First-principles data

compound, case, method, density of states within about 0.2 eV of the Fermi level [states/eV per atom]
mitrofanovite Pt3Te4, (0001) plane strained biaxially by +2%, DFT-LDA, 0.345